[AM05] Ba2ZnSi2O7 (space group C2/c), Cl substituting for O (site 4 of 4), 1 in 14 (remark: doubtful): net μ_spin per cell = 0.000 μB, largest atomic spin magnetic moment = 0.000 μB